formula	system	theory	result
gas-phase reaction Mg(EtCp)2 + NH3 → Mg(EtCp)(NH2) + EtCpH	-	PBE0-D3(BJ)	transition-state imaginary wavenumber (magnitude) 270 1/cm; breaking N-H bond length in the transition state 1.733 Å; breaking Mg-C bond length in the transition state 3.274 Å; C···H separation in the TS structure for the nascent bond 1.186 Å; Mg···N separation in the TS structure for the nascent bond 1.977 Å
the gas-phase reaction InCl2(NHiPr) → InHCl2 + HN=CMe2	-	PBE0-D3(BJ)	transition-state imaginary wavenumber (magnitude) 870 1/cm; breaking C-H bond length in the transition state 1.610 Å; breaking In-N bond length in the transition state 2.160 Å; In···H separation in the TS structure for the nascent bond 1.898 Å
gas-phase reaction Al(CH3CH(CH2)CH3)2Cl → AlH(CH3CH(CH2)CH3)Cl + CH3C(CH2)CH3	-	PBE0-D3(BJ)	TS imaginary mode frequency (absolute value) 631 1/cm; C-H bond length in the transition state (breaking bond) 1.731 Å; Al-C bond length in the transition state (breaking bond) 2.078 Å; TS Al···H distance (bond formation) 1.661 Å
the gas-phase reaction Ti(MeCp)Et3 → Ti(MeCp)HEt2 + C2H4	-	PBE0-D3(BJ)	transition-state imaginary wavenumber (magnitude) 80 1/cm; breaking C-H bond length in the transition state 2.461 Å; breaking Ti-C bond length in the transition state 3.313 Å; Ti···H separation in the TS structure for the nascent bond 1.721 Å
gas-phase reaction SeH(NEt2) → SeH(NHEt) + C2H4	-	PBE0-D3(BJ)	transition-state imaginary wavenumber (magnitude) 1280 1/cm; breaking C-H bond length in the transition state 1.683 Å; breaking N-C bond length in the transition state 1.543 Å; N···H separation in the TS structure for the nascent bond 1.156 Å
gas-phase reaction Hf(NEt2)(OMe)3 → Hf(NHEt)(OMe)3 + C2H4	-	PBE0-D3(BJ)	transition-state imaginary wavenumber (magnitude) 912 1/cm; breaking C-H bond length in the transition state 1.727 Å; breaking N-C bond length in the transition state 1.545 Å; N···H separation in the TS structure for the nascent bond 1.143 Å
gas-phase reaction TaCl4(OEt) → TaHCl4 + MeCHO	-	PBE0-D3(BJ)	transition-state imaginary wavenumber (magnitude) 137 1/cm; breaking C-H bond length in the transition state 2.147 Å; breaking Ta-O bond length in the transition state 2.233 Å; Ta···H separation in the TS structure for the nascent bond 1.783 Å
the gas-phase reaction ZnMe(NiPr2) → ZnMe(NHiPr) + propene	-	PBE0-D3(BJ)	transition-state imaginary wavenumber (magnitude) 985 1/cm; breaking C-H bond length in the transition state 1.708 Å; breaking N-C bond length in the transition state 1.547 Å; N···H separation in the TS structure for the nascent bond 1.148 Å
gas-phase reaction Co(iPr-amd)2 + H2 → CoH(iPr-amd) + HiPr-amd	iPr-amd: N,N'-diisopropylacetamidinato	PBE0-D3(BJ)	transition-state imaginary wavenumber (magnitude) 659 1/cm; d(H-H) of the breaking bond in the transition state 0.937 Å; breaking Co-N bond length in the transition state 2.691 Å; N···H separation in the TS structure for the nascent bond 1.471 Å; Co···H separation in the TS structure for the nascent bond 1.766 Å
gas-phase reaction Co(iPr-amd)2 → CoH(iPr-amd) + CH3CH(CH3)NC(CH3)NC(CH3)CH3	iPr-amd: N,N'-diisopropylacetamidinate	PBE0-D3(BJ)	TS imaginary mode frequency (absolute value) 441 1/cm; C-H bond length in the transition state (breaking bond) 1.904 Å; Co-N bond length in the transition state (breaking bond) 2.742 Å; TS Co···H distance (bond formation) 1.631 Å
the gas-phase reaction Al(CH3CH(CH3)O)(N(CH3)2)2 → AlH(N(CH3)2)2 + CH3C(CH3)O	-	PBE0-D3(BJ)	TS imaginary mode frequency (absolute value) 298 1/cm; C-H bond length in the transition state (breaking bond) 2.06 Å; Al-O bond length in the transition state (breaking bond) 1.923 Å; TS Al···H distance (bond formation) 1.66 Å
the gas-phase reaction AlMe2Et → AlHMe2 + C2H4	-	PBE0-D3(BJ)	transition-state imaginary wavenumber (magnitude) 611 1/cm; breaking C-H bond length in the transition state 1.759 Å; breaking Al-C bond length in the transition state 2.163 Å; Al···H separation in the TS structure for the nascent bond 1.670 Å